Simulation summary

r2SCAN+rVV10 run on tetragonal SrTiO₃(001) with TiO₂ termination, initially bare, after uptake of 14.9 HCl/nm², A = 1.21 nm² per surface cell (remark: a rebuilt layer, which a real surface needn't reach; from a provisional projection) finished: mean ICOHP of the intact Sr–O back bonds before modification, for surface Sr bonded to 3 Cl of the added atoms = -0.54 eV, final-state average ICOHP of the unbroken back bonds to O of surface Sr atoms having 3 added Cl neighbours = -0.69 eV